Calculated properties

harmonic transition-state theory on r²SCAN+rVV10//rev-vdW-DF2 run on reaction HCOOH* → HCOO* + H* on Ru(10-15) precovered with 1.2 DMPD per nm², 1.69 nm² cell, dmpd: 2,4-dimethylpentadienyl (remark: the same calculation in rev-vdW-DF2 missed its lab check on clean surfaces' barriers; any barrier to entering the layer is left out) finished: base-10 logarithm of the reaction probability per incident gas molecule at 300 °C, if not blocked by the layer = 0.0